Formula, Space group, System, Theory, Remark, Energy of formation [eV]
In5Al3As8, Pm, "neutral In vacancy (site 5 of 5), 32-atom cell, from the pure elements", r²SCAN, doubtful: it includes the strain energy of another functional's geometry, 3.82
Y4Cu2ZnGa, R-3m, "neutral Zn-on-Y antisite (next to 4 Cu, 3 Ga and 1 Zn), 32-atom cell, from the pure elements", PET-OMat-S (machine-learned potential), -, 0.89
hexagonal ZrNb3N4, P-6m2, "neutral N vacancy (V_N) (next to 6 Nb), 32 atoms per supercell, pure elements as reference", r2SCAN+SOC, -, 3.33
orthorhombic Ba3PtAs4, Immm, "neutral interstitial He atom (He_i), 40 atoms per supercell, pure elements as reference", PBEsol, doubtful: it relaxed to a cell whose proportions differ from the given one's by over 8%, 0.37
elpasolite Rb2NaVF6, -, "neutral F vacancy (Vac_F), 30 atoms per supercell, pure elements as reference", HSE06, doubtful: it includes the strain energy of another functional's geometry, 6.01
rhombohedral PtNi3O6, R3, "neutral O vacancy (V_O) (site 2 of 2), 40 atoms per supercell, pure elements as reference", PBEsol, -, 2.42
orthorhombic Cu3Si, Pmmn, "neutral Cu on the Si site (Cu_Si), 32-atom supercell, Si-rich conditions", PET-OMat-S (machine-learned potential), -, 0.29
Y2Pt4Ge3Si, P-4m2, "neutral Ge interstitial, 30-atom cell, from the pure elements", r²SCAN, -, 2.49